Calculated properties

When an In atom (bonded to 5 O; to 4 O without the defect; 3.53 Å from the defect) at an O vacancy holding one H (charge +1; as H on metal; the missing O was bonded to 3 In and 1 Zn; nearest metals Zn at 1.9 Å, In at 2.2 Å, In at 2.4 Å, In at 2.6 Å and In at 3.5 Å) in amorphous In-Ga-Zn oxide (In:Ga:Zn = 2:1:1) is calculated with DFT-r2SCAN (remark: such values missed their lab check, which had only other elements; a learned potential made the glass), the ¹¹⁵In quadrupolar coupling constant C_Q is 261 MHz and the EFG asymmetry parameter η is 0.67.

We ran DFT-r2SCAN on an In atom (bonded to 6 O; 3.99 Å from the defect) at interstitial H (charge -1; as H on metal; nearest metals In at 1.9 Å, In at 1.9 Å, In at 3.1 Å, Zn at 3.1 Å and Zn at 3.2 Å) in amorphous InZnO_x (In/Zn = 1/2) (remark: such values missed their lab check, which had only other elements; a learned potential made the glass; usually not the lowest form at this charge) and found that its ¹¹⁵In quadrupolar coupling constant C_Q is 327 MHz and its EFG asymmetry parameter η is 0.34.